Calculated properties

Within hybrid DFT (HSE06), Ag2Cd3SiSe6 [Cc] is found to have a calculated band gap of 1.3 eV. A (321)-oriented surface of Mg₅Cd₂Ga [I4/mcm, No. 140] was studied in DFT (r2SCAN), where its E_vac − EF equals 3.8 eV.